monoclinic RbTaO3 (space group C2/m) by hybrid DFT (HSE06) => formation energy -2.7 eV atom⁻¹
Hf2Ti2N3 (space group R-3m) by DFT (r2SCAN) => formation energy -1.7 eV atom⁻¹
WRu2 (space group Cmcm), no spin by DFT (r2SCAN) => formation energy 0.0 eV atom⁻¹
Hf2TiSi2 (space group P4/mbm) by DFT (PBEsol) => formation energy -0.9 eV atom⁻¹
Y2MgGe2 (space group P4/mbm) by DFT (PBEsol) => formation energy -0.9 eV atom⁻¹
PrMnO4 (space group P21/c) by DFT (r2SCAN) => formation energy -2.6 eV atom⁻¹
Er3Cu3Sb4 (space group I-43d) by DFT (r2SCAN) => formation energy -0.8 eV atom⁻¹
YAlSi (space group I41md), no spin by r2SCAN+rVV10 => formation energy -0.7 eV atom⁻¹
MnCoSi2 (space group P2_1) by DFT (r2SCAN) => formation energy -0.4 eV atom⁻¹
K3Pd3P2 (space group R-3m) by DFT (r2SCAN) => formation energy -0.5 eV atom⁻¹
Fe2Ge3O8 (space group P4_32_12) by r2SCAN+U => formation energy -1.8 eV atom⁻¹
Pd3Ag2 (space group R-3m) by DFT (r2SCAN) => formation energy 0.0 eV atom⁻¹
Sc3RhO (space group Cmcm) by DFT (PBEsol) => formation energy -1.6 eV atom⁻¹
NiIr2 (space group I4/mmm) by DFT (r2SCAN) => formation energy 0.0 eV atom⁻¹
Sr6ZrO8 (space group Fm-3m) by r2SCAN+rVV10 => formation energy -3.2 eV atom⁻¹
SrLu2O4 (space group Pnma) by DFT (r2SCAN) => formation energy -3.6 eV atom⁻¹
MgZn2As2 (space group P-3m1) by DFT (r2SCAN) => formation energy -0.4 eV atom⁻¹
Pb2TeSe (space group R-3m) by r2SCAN+rVV10 => formation energy -0.6 eV atom⁻¹
CTe8S7O32 (space group P1) by hybrid DFT (HSE06) => formation energy -1.0 eV atom⁻¹
Gd2Pd2In (space group P4/mbm) by DFT (r2SCAN) => formation energy -0.9 eV atom⁻¹
RuCuGa2 (space group Cmme) by DFT (r2SCAN) => formation energy -0.3 eV atom⁻¹
SnGe26Te27 (space group Fm-3m) by HSEsol => formation energy -0.1 eV atom⁻¹
Zr4RuPd (space group I422) by DFT (r2SCAN) => formation energy -0.4 eV atom⁻¹
LaYMg4 (space group F-43m) by DFT (r2SCAN) => formation energy -0.1 eV atom⁻¹
BaCaSn2 (space group Cmcm) by DFT (r2SCAN) => formation energy -0.8 eV atom⁻¹
Mg4Mo2O9 (space group C2/c) by hybrid DFT (HSE06) => formation energy -2.4 eV atom⁻¹
YPdAg2 (space group I4/mmm) by DFT (r2SCAN) => formation energy -0.5 eV atom⁻¹
K2BaMg(PO4)2 (space group P-3m1) by hybrid DFT (HSE06) => formation energy -2.7 eV atom⁻¹
NiIrO4 (space group P2/c) by DFT (r2SCAN) => formation energy -0.9 eV atom⁻¹
In2BiAs (space group I-42d) by r2SCAN+rVV10 => formation energy -0.2 eV atom⁻¹
Ag2MgSiSe4 (space group I-4) by r2SCAN+rVV10 => formation energy -0.6 eV atom⁻¹
CeTc4P2 (space group Cmmm) by DFT (r2SCAN) => formation energy -0.8 eV atom⁻¹